First-principles data

At the r²SCAN+rVV10 with HSE06 band edges level, a Hᵢ center in Cu₂CdGeTe₃S (space group Cm, No. 8) (in the growth limit that most favours this defect) (remark: further charges may be stable) shows a formation energy at the VBM for charge state +1 of 1.27 eV and a formation energy at the VBM for charge state -1 of 2.71 eV.